Computed values

We ran r²SCAN+rVV10 on K2CdBr4 [P2_1] and found that its electron m* (∥ b) is 0.43 m_e, its me* (8° from [001]) is 0.45 m_e and its mn* at 8° to the bc-plane normal is 0.51 m_e. We ran r²SCAN on Ag4Zn2Ga [Cmmm] and found that its reflection dip wavelength λ_dip is 600 nm and its dip reflectance is 60 %.